Calculated properties

| Compound | Space group | Theory | Remark | Harmonic mean of the directional hole effective masses [m_e] |
|---|---|---|---|---|
| Pb3Zn2Te5 | I-4m2 | LDA | doubtful: the gap is so narrow that the bands may be inverted | 0.366 |
| RbLiMg3O4 | Cm | LDA | doubtful | 1.490 |
| ordered Rb0.5K0.5CuSe | P-3m1 | LDA | - | 0.175 |
| AgH4MoNSe4 | I-4 | r2SCAN+D3(BJ) | - | 1.066 |
| SnSi6C7 | I-4m2 | r²SCAN | doubtful | 0.613 |
| Cs2SrSn2Se4 | C2/m | GGA-PBEsol | doubtful | 0.551 |
| Ca4ZnCuO6 | C2/m | GGA-PBEsol | doubtful | 1.970 |
| Zn2HfO4 | C2/m | r2SCAN+D3(BJ)-ATM | - | 1.067 |
| MgAg2SnS4 | I-42m | vdW-DF | - | 0.431 |
| BaBi2O4 | R-3m | r2SCAN+D3(BJ) | - | 1.268 |
| Ag2InBSe4 | I-4 | r²SCAN | - | 0.678 |
| InGaGe2O7 | Imma | rMGGAC | doubtful: the run may have ended in a false, metastable or unconverged electronic or spin state | 1.772 |
| BaBi2S4 | R-3m | r2SCAN+rVV10+SOC | - | 0.564 |
| Cd3Al3SbAs2Se3 | Cm | rSCAN | - | 0.239 |
| Tl3BiSe3 | R3m | r²SCAN | - | 0.443 |
| CsY2TlTe4 | P-6m2 | r²SCAN | - | 0.708 |